First-principles data

At the r²SCAN+rVV10 with HSE06 band edges level, Fm-3m Ca(111) on F-43m BAs(111)B (remark: this method failed a lab check: a barrier's change between two metals on one substrate) shows a Schottky barrier height for electrons of 0.496 eV and a Schottky barrier height for holes of 1.26 eV.
At the r²SCAN+rVV10 level, rhombohedral PdCoO$_{2}$(0001)/C15 PrPt$_{2}$(111) shows an ideal work of separation of 4.72 J/m2, a shortest interatomic distance across the interface of 2.15 Å and a V$_{CPD}$ of 4.29 eV.